First-principles data

* Ti$_{7}$MoN$_{8}$ (Fm$\bar{3}$m, no. 225): PBEsol total magnetic moment per atom 0.00 μB/atom
* HfTi$_{2}$O (Cmmm, no. 65): r2SCAN D$_{calc}$ 8.31 g/cc, decomposition energy ΔE$_{d}$ (compound minus competing phases) -45 meV atom⁻¹, energy of cohesion 6.20 eV per atom, Fermi-level density of states 0.48 per eV per atom